Computed values

[HSE06-D3(BJ) on r2SCAN+rVV10 geometries] 1L-ZrS2 on polar 1L-CuGaP2Se6, polar dipole away from ZrS2 → toward ZrS2, √3×√3 on 1×1 rotated 30°, polar layer strained (remark: not checked against measurements): change in the vacuum-to-vacuum electrostatic potential difference, Δ(φ_above − φ_below) = 0.668 V
[rev-vdW-DF2] GaSe-like AlSe monolayer supported on a polar α-In2Se3-like Ga2Se3 monolayer, 1×1 on 1×1 cells, the polar layer strained to fit, as the polar layer's dipole switches from away from GaSe-type AlSe to toward it (remark: not checked against measurements): change in the vacuum-to-vacuum electrostatic potential difference, Δ(φ_above − φ_below) = 2.158 V, change in the mean electrostatic potential at GaSe-type AlSe's atoms relative to the polar layer's = 1.037 V